Calculated properties

Formula & Space group & Case & Functional & Result \\
\hline
monoclinic Co$_{5}$NiAl$_{6}$ & P2/m & - & vdW-DF-C09 & electronic DOS in a window of about ±0.4 eV centered on the Fermi energy 0.545 states/eV per atom \\
KNO2 & P21/c & (001) surface, 13.4 Å film & HSE12s & calculated E$_{g}$ 4.86 eV \\